Computed values

| Crystal | Symmetry | Case | Method | Remark | Result |
|---|---|---|---|---|---|
| monoclinic O2Zr | - | Vac_O-Cl_O pair, charge 0, spin 1/2, on the O site with 3 Zr at a mean 2.09 Å and the O site with 3 Zr at a mean 2.09 Å, about C1 symmetry, nucleus: Zr with 6 O at 2.03 to 2.32 Å, 4.01 Å from the atom with the most spin | DD-PBE0 on HSE06 geometries | not checked against measurements; the sign means little, as η is near 1 | quadrupolar coupling constant of ⁹¹Zr -39.1 MHz |
| reaction of Zr(OH)3(OZrF2(OH)) with HCl in water to yield ZrF2Cl(OH) and Zr(OH)4 | - | undissociated solutes at 1 mol L⁻¹ in pure water, no explicit solvent molecules | r²SCAN-D4/SMD//B3LYP-D4 | checked against only a few measurements | Gibbs free energy of reaction at 25 °C -18.7 kJ/mol |
| cubic diamond (C) | - | point defect Ru_C, charge +1, spin 1/2, about D2d symmetry, nucleus: C with 4 C at 1.54 to 1.56 Å, 2.97 Å from the atom with the most spin, mean of 4 alike | r²SCAN on HSE06 geometries | not a gapped ground state in this method | spin-up minus spin-down electron count in the atom's Voronoi cell 0.002 electrons |
| AlN | - | S_N-Li_Al pair, charge +1, spin 1, about Cs symmetry, nucleus: S with 3 Al at 2.22 to 2.25 Å and 1 Li at 2.27 Å, part of the defect, 3.03 Å from the atom with the most spin | r²SCAN on HSE06 geometries | the sign means little, as η is near 1 | ³³S nuclear quadrupole coupling constant -3.96 MHz |
| gas-phase dissociative ionization e⁻ + FeCp(OH) → FeCp⁺ + OH + 2 e⁻ | - | - | CCSD(T)//ωB97X-D3(BJ) | not checked against measurements | reaction threshold energy from thermochemistry at 0 K 11.30 eV |
| clean Ir(111) single-crystal surface | - | ordered monolayer of the sulfonic acid C4H10O3S (R-SO3H → RSO3* + ½ H2, R = butyl), packing density 5.24 molecules/nm², 1 per supercell | r²SCAN+rVV10 on rev-vdW-DF2 geometries | not checked against measurements | work function of the surface without the monolayer 5.64 eV |
| gas-phase dissociation Co(CO)(NO)(PMe3)⁻ → Co(CO)(PMe3) + NO⁻ | - | - | ωB97M-V//ωB97X-D3(BJ) | not checked against measurements; spin-contaminated | dissociation energy D_0 2.34 eV |
| amorphous In-Ga-Zn oxide (In:Ga:Zn = 10:1:1) | - | H atom (neighbours In at 1.74 Å (which has 4 O); nearest O at 2.74 and 2.76 Å) at an O vacancy holding one H (charge -1; as H on metal; the missing O was bonded to 4 In; nearest metals In at 2.0 Å, In at 2.0 Å, In at 2.5 Å, In at 2.5 Å and Zn at 3.4 Å) | LAK on r²SCAN geometries | such values missed their lab check, which had only other elements; a learned potential made the glass; it may ionize in a larger cell; metals trap two of the electrons, and in HSE06 such forms are almost never as stable as charge +1 | ²H quadrupolar coupling constant (C_Q) 0.060 MHz; asymmetry parameter η of the electric field gradient tensor 0.07 |
| amorphous Hf2Si2O5N2 | - | one Ar atom, at one cell's bottleneck, in a ring of 1 Hf, 5 Si, 4 N and 2 O atoms, centred 2.06 Å from the nearest atom of the undisturbed glass, closest contact Ar to O 2.43 Å | r²SCAN+rVV10 | not checked against measurements; a learned potential made the glass; the energy may include a settling of the glass | percolation barrier for diffusion through the glass, measured from the deepest site 2.73 eV |
| Si2W | I4/mmm, No. 139 | interstitial Ir diffusion | optB86b-vdW on r²SCAN geometries | not checked against measurements | migration barrier within the (001) plane 3.43 eV; Em (3D), upper bound 3.83 eV |
| zero-bias junction of w-Al0.67Sc0.33N(0001) with Ti-terminated TiN(111) on both sides | - | 8 cation planes thick, ordered alloy with zigzag chains of the rarer cation, rock-salt TiN strained to fit the film, abrupt single-domain model, with 1 N removed and 1 O added for each outermost cation at its top interface, at the bottom electrode | LDA on r²SCAN+rVV10 geometries | the same calculation in r2SCAN+rVV10 missed its lab check; the electrode is strained by up to 5.6%; a band edge is near the Fermi level in r2SCAN+rVV10, so carriers may spill into the film; includes any change in the interface's bonding | change in the interfacial barrier EC − EF on ferroelectric switching (P away from minus toward the electrode) -1.12 eV |
| luzonite-type Ga0.75Al0.25As | - | point defect Co_Ga, ordered alloy, at the chemical-potential limit that minimizes the defect formation energy, μ_Co = -0.17 eV and μ_Ga = -0.56 eV referenced to the elements | r²SCAN with HSE06 band edges | not converged with the cell's size; not checked against measurements | formation energy E_f of the defect with charge 0 for a Fermi level at the top of the valence band 1.72 eV |